Task: estimate the r2SCAN meta-GGA result for the (01-18) surface of Hf3TaC4 [R-3m] (ending in Hf3TaC4 over Hf3TaC4).
Answer: C surface-atom displacement along the outward normal, referenced to the slab center 0.00 Å, Hf surface-atom displacement along the outward normal, referenced to the slab center -0.07 Å and Ta surface-atom displacement along the outward normal, referenced to the slab center -0.22 Å

Task: estimate the r2SCAN meta-GGA result for the (01-12) La2Ni3Ru surface [R-3m] (outermost layer half a layer of La, subsurface NiRu).
Answer: work function φ 2.97 eV

Task: estimate the r2SCAN with HSE06 band edges result for cobalt incorporated on the strontium sublattice in SrSi7P10 [P1] (in the growth that favours it most).
Answer: ΔHf (EF = E_VBM + Eg/2) 3.20 eV

Task: estimate the r2SCAN+U result for the (001) MnFe3O5 surface [Cmcm] (outermost layer MnO, subsurface O, from the bulk band edges).
Answer: ionization energy 4.96 eV

Q: What does r2SCAN meta-GGA give for a neutral germanium vacancy in Heusler Co2FeGe (Ge-rich) (remark: ends as Co on Ge's site beside a vacancy of Co)?
A: The ΔEf is 1.60 eV.

Task: estimate the r2SCAN meta-GGA result for the (103) surface of Th2N2Te [I4/mmm] (ending in N over Th2Te, from the bulk band edges).
Answer: CBM depth below vacuum 2.31 eV

Q: What does r2SCAN+rVV10 with HSE06 band edges give for hydrogen in an interstitial position in BaB2Se4 [Cccm] (in the growth that favours it most)?
A: The E_f(q = +1, EF = E_VBM) is 0.80 eV, the E_f(q = 0, EF = E_VBM) is 1.88 eV and the E_f(q = -1, EF = E_VBM) is 3.05 eV.

Task: estimate the r2SCAN with HSE06 band edges result for aluminum incorporated on the germanium sublattice in beta-Ge3N4 (in equilibrium with the phases into which the crystal would decompose) (remark: further charges may be stable).
Answer: E_f(q = 0, EF = E_VBM) 1.46 eV and E_f(q = -1, EF = E_VBM) 2.41 eV

Task: estimate the r2SCAN+U result for the (010) Sr2MoO4 surface [Pbca] (outermost layer O, subsurface Sr).
Answer: surface formation energy 0.81 J/m^2

Task: estimate the r2SCAN with HSE06 band edges result for F on O's site in orthorhombic Ba2SiO4 [Pnma] (site 4c at 0.19 0.25 0.43).
Answer: PL band width W(300 K) for hole capture by the -1 state 0.76 eV

Q: What does r2SCAN meta-GGA give for the (10-11) surface of D019 Fe3Ge [P63/mmc] (ending in 2 Fe over FeGe)?
A: The work function φ is 4.08 eV.

Task: estimate the r2SCAN meta-GGA result for the (0001) BiScTeO6 surface [P-31c] (outermost layer half a layer of Bi, subsurface 3 O).
Answer: Bi surface-atom displacement along the outward normal, referenced to the slab center -0.47 Å

Q: What does r2SCAN meta-GGA give for the (010) Rb8ZrMo6O24 surface [C2/m] (outermost layer 2 O, subsurface Rb2O2, from the bulk band edges)?
A: The CBM depth below vacuum is 2.83 eV.

Task: estimate the r2SCAN meta-GGA result for the (100) full-Heusler Co2CrAl surface (outermost layer CrAl, subsurface 2 Co).
Answer: work function φ 4.00 eV

Q: What does r2SCAN meta-GGA give for a complex of zirconium incorporated on the indium sublattice and carbon incorporated on the oxygen sublattice in bixbyite In2O3 (remark: C_O–Zr_In(+2) has rearranged away from the named sites)?
A: The (+2/0) CTL above the VBM is 1.65 eV.

Q: What does r2SCAN with HSE06 band edges give for a zirconium vacancy in CaZrV2O8 [I-4m2] (in the growth that favours it most) (remark: further charges may be stable)?
A: The E_f(q = +2, EF = E_VBM) is 6.11 eV, the E_f(q = +1, EF = E_VBM) is 6.72 eV, the E_f(q = 0, EF = E_VBM) is 7.83 eV, the E_f(q = -1, EF = E_VBM) is 9.29 eV, the E_f(q = -2, EF = E_VBM) is 11.11 eV and the E_f(q = -3, EF = E_VBM) is 12.86 eV.

Task: estimate the r2SCAN meta-GGA result for a random solid solution of V0.75Nb1.25O5 [C2/c].
Answer: formation enthalpy -2.70 eV/atom

Q: What does r2SCAN+rVV10 give for a neutral sulfur vacancy in CaSbS2F [P4/nmm] (site 2c at 0.25 0.25 0.38, S-rich) (remark: Another defect let the crystal relax to a form that is 11 meV per atom lower, so the crystal is unstable at 0 K, and these numbers are for the undistorted form)?
A: The unrelaxed defect formation energy is 1.61 eV and the total magnetic moment change ΔM is 0.0 Bohr magnetons.

Q: What does r2SCAN with HSE06 band edges give for hydrogen in an interstitial position in Mg2Si2As3P [C2] (in the growth that favours it most)?
A: The E_f(q = +1, EF = E_VBM) is 0.59 eV and the E_f(q = -1, EF = E_VBM) is 2.98 eV.

Task: estimate the r2SCAN+rVV10 with HSE06 band edges result for C on P's site in Sr2GaSiP [P21/m].
Answer: no-phonon line energy for hole trapping by the defect in charge state -1 0.28 eV, relaxation energy for hole capture in charge state -1 0.20 eV, avg. phonon energy (h⁺ capture at q = -1) 22 meV, lower limit on the Huang–Rhys factor for hole capture by a center of charge -1 8.9 and crossing-point barrier for nonradiative multiphonon hole capture by the center in charge state -1 0.01 eV

Q: What does r2SCAN with HSE06 band edges give for magnesium incorporated on the sodium sublattice in Na5Nd4Si4O16F [I-4] (site 8g at 0.09 0.39 0.48, in the growth that favours it most) (remark: further charges may be stable)?
A: The ΔHf (EF = E_VBM + Eg/2) is 0.09 eV.

Q: What does r2SCAN+rVV10 with HSE06 band edges give for scandium incorporated on the magnesium sublattice in trigonal Mg3Sb2 (site 1a at 0 0 0)?
A: The (+1/0) CTL above the VBM is 0.57 eV and the (+1/0) CTL below the CBM is 0.06 eV.

Q: What does r2SCAN meta-GGA give for a random solid solution of Zr0.95Ti0.05O2 [P2_1/c]?
A: The formation enthalpy is -3.71 eV/atom.

Task: estimate the r2SCAN meta-GGA result for a neutral europium vacancy in EuPdCd [Pnma] (Eu-rich).
Answer: unrelaxed defect formation energy 2.83 eV and total magnetic moment change ΔM -7.3 Bohr magnetons